Computed values

## Ra₂LaSbO₆ (R-3, No. 148)
DFT (r2SCAN) results
remark: doubtful
atomic volume: 17 Å3/atom